Calculated properties

SrHfSi2O7 (Cmcm)
functional: r2SCAN+D3(BJ)
E_form: -3.33 eV/atom

ordered Pb2SnSTe1.5Se0.5 (C2)
functional: HSE06 hybrid DFT
E_form: -0.42 eV/atom

BeAlGaTe3Se (P1)
functional: DFT-LDA
remark: doubtful: it includes the strain energy of another functional's geometry
E_form: -0.41 eV/atom

In4AlP3N2 (Cm)
functional: PET-MAD-S 1.6 (machine-learned potential)
E_form: -0.31 eV/atom